Computed values

Q: What does r²SCAN give for YScCu2In [P42/mnm]?
A: The net moment is 0.0 μB per atom.

Q: What does r²SCAN give for Th2Cu2ZnGe [Pmn21]?
A: The volume is 21 Å³ per atom.